Simulation summary

half-Heusler YPtSb by HSE06 + SOC => S (undoped, 300 K) 292 μV/K, S (undoped, 600 K) 207 μV/K, S (undoped, 900 K) 118 μV/K
Ba2CuScO4 (P4/mmm), negative charge carriers (e⁻) by HSE06 + SOC => S (300 K, doping 1e+18 cm⁻³) -606 μV/K, S (300 K, doping 1e+19 cm⁻³) -408 μV/K, S (300 K, doping 1e+20 cm⁻³) -217 μV/K, S (300 K, doping 1e+21 cm⁻³) -73 μV/K
CrWF6 (R-3) by r2SCAN+U and HSE06 => highest infrared-active longitudinal optical mode frequency 667 cm⁻¹
antiperovskite Rb3AuO (Pm-3m), electrons by r2SCAN + SOC (remark: The undoped crystal's own electrons and holes change the coefficient by 10 μV/K or more up to 10¹⁸ per cm³ at 300 K, up to 10²⁰ at 600 K and up to 10²⁰ at 900 K, and the second set's often at heavier doping and lower temperature too. Those values hang on the gap, and on giving electrons and holes the same relaxation time. r2SCAN usually makes a gap too narrow. HSE06 gives these bands a gap of 0.94 eV) => peak τ-scaled power factor σS²/τ at 300 K 7.8 ×10¹⁰ W/(m K² s), peak τ-scaled power factor σS²/τ at 600 K 22 ×10¹⁰ W/(m K² s), peak τ-scaled power factor σS²/τ at 900 K 39 ×10¹⁰ W/(m K² s)